Computed values

With SevenNet-l3i5 (machine-learned potential), we obtain for gadolinium copper oxide (GdCuO2) (R-3m, #166) a volume of 16.4 Å^3/atom.

With r²SCAN, we obtain for Cu2ZnGeSTe3 (Cm) an electronic density of states near the Fermi level (within about 0.2 eV) of 0.038 states/eV per atom.